DFT results

compound; space group; theory; result
GaNiRh6; C2/m; r²SCAN; "mean Bader charge (Ni) 0.26 e; mean Bader charge (Rh) -0.15 e; mean Bader charge (Ga) 0.66 e"
CaS3Sn; P21/c; r2SCAN+rVV10; "mean Bader charge (Ca) 1.56 e; mean Bader charge (Sn) 1.60 e; mean Bader charge (S) -1.06 e"
AgAl2SrZn; Imm2; r²SCAN; "mean Bader charge (Sr) 1.36 e; mean Bader charge (Ag) -0.98 e; mean Bader charge (Zn) -0.85 e; mean Bader charge (Al) 0.23 e"
In4PdZr3; P4/mmm; r²SCAN; "mean Bader charge (Zr) 0.88 e; mean Bader charge (Pd) -0.66 e; mean Bader charge (In) -0.49 e"